Computed values

| Formula | Space group | System | experiment | Theory | Result |
|---|---|---|---|---|---|
| ε-InSe | - | (0001)-plane biaxial strain: -1.6% | - | DFT (LDA) | lowest optical phonon at the zone centre (negative if imaginary) 16.92 cm⁻¹ |
| SbAlNP | P3m1 | in the GaAlNP lattice | - | PET-OMat-S (machine-learned potential) | lowest optical phonon at the zone centre (negative if imaginary) 89.46 cm⁻¹ |
| rutile TiO2 | - | (001)-plane biaxial strain: +3.6% | unstrained TiO2 (rutile, P42/mnm): electronic permittivity 7.33 (low temperature), refractive index 2.616 (at 589 nm, lower of two principal indices) | DFT-PBEsol | lowest optical phonon at the zone centre (negative if imaginary) -129.6 cm⁻¹; mean electronic relative permittivity 7.722; long-wavelength refractive index (mean over directions) 2.779 |
| wurtzite InAs | P63mc | +1% biaxial strain in the (11-20) plane | - | DFT-PBEsol | lowest optical phonon at the zone centre (negative if imaginary) 38.48 cm⁻¹ |
| TaO2F | P4/mmm | -3.6% uniaxial deformation along [001], cell otherwise fixed | - | DFT-PBE | lowest optical phonon at the zone centre (negative if imaginary) -130.3 cm⁻¹ |
| YGa5Al2O12 | R3 | - | - | MACE-MPA-0 (machine-learned potential) | lowest optical phonon at the zone centre (negative if imaginary) 115.9 cm⁻¹ |
| InTe | P-6m2 | +1.5% biaxial strain in the (0001) plane, other dimensions held | - | PET-OMat-S+D3(BJ) (machine-learned potential) | lowest optical phonon at the zone centre (negative if imaginary) 17.45 cm⁻¹ |
| tetra-auricupride (AuCu) | - | (001)-plane biaxial strain: +0.5% | - | DFT (LDA) | lowest optical phonon at the zone centre (negative if imaginary) 149.8 cm⁻¹ |
| TiAl2 | Cmmm | +2.25% uniaxial strain along [001] | - | PET-OMat-S (machine-learned potential) | lowest optical phonon at the zone centre (negative if imaginary) 193.9 cm⁻¹ |
| GaAl4P4As | R3m | - | - | DFT-PBEsol | lowest optical phonon at the zone centre (negative if imaginary) 55.81 cm⁻¹ |
| Na3Cl2I | P-3m1 | (0001)-plane biaxial strain: +1.6% | - | DFT-PBE | lowest optical phonon at the zone centre (negative if imaginary) 56.37 cm⁻¹; mean electronic relative permittivity 2.813 |
| Na3Bi | Fm-3m | - | - | PET-OMat-S (machine-learned potential) | lowest optical phonon at the zone centre (negative if imaginary) 67.09 cm⁻¹ |